Calculated properties

According to G0W0@ωB97X-D3(BJ)//ωB97X-D3(BJ), gaseous InOI (name: iodooxoindium) (remark: not checked against measurements) has a binding energy of occupied level 8 (counted from the highest, with levels of like energy grouped) of 27.8 eV.
According to G0W0@ωB97X-D3(BJ)//ωB97X-D3(BJ), gaseous SnCl3(O2CH) (name: trichloro(formato)tin) (remark: not checked against measurements) has a binding energy of occupied level 8 (counted from the highest, with levels of like energy grouped) of 14.1 eV, a binding energy of occupied level 9 (counted from the highest, with levels of like energy grouped) of 14.2 eV, a binding energy of occupied level 10 (counted from the highest, with levels of like energy grouped) of 16.8 eV, a binding energy of occupied level 11 (counted from the highest, with levels of like energy grouped) of 17.1 eV, a binding energy of occupied level 12 (counted from the highest, with levels of like energy grouped) of 17.7 eV and a binding energy of occupied level 13 (counted from the highest, with levels of like energy grouped) of 18.4 eV.
At the G0W0@ωB97X-D3(BJ)//ωB97X-D3(BJ) level, gaseous GaCl2(NiPr2) (name: dichloro(diisopropylamido)gallium) (remark: not checked against measurements) shows a binding energy of occupied level 8 (counted from the highest, with levels of like energy grouped) of 12.9 eV, a binding energy of occupied level 9 (counted from the highest, with levels of like energy grouped) of 12.9 eV, a binding energy of occupied level 10 (counted from the highest, with levels of like energy grouped) of 13.7 eV, a binding energy of occupied level 11 (counted from the highest, with levels of like energy grouped) of 14.0 eV, a binding energy of occupied level 12 (counted from the highest, with levels of like energy grouped) of 14.5 eV and a binding energy of occupied level 13 (counted from the highest, with levels of like energy grouped) of 15.1 eV.
At the G0W0@ωB97X-D3(BJ)//ωB97X-D3(BJ) level, gaseous MgCl(OEt) (name: chloro(ethoxo)magnesium) (remark: not checked against measurements) shows a binding energy of occupied level 8 (counted from the highest, with levels of like energy grouped) of 20.1 eV, a binding energy of occupied level 9 (counted from the highest, with levels of like energy grouped) of 23.7 eV, a binding energy of occupied level 10 (counted from the highest, with levels of like energy grouped) of 24.1 eV and a binding energy of occupied level 11 (counted from the highest, with levels of like energy grouped) of 29.8 eV.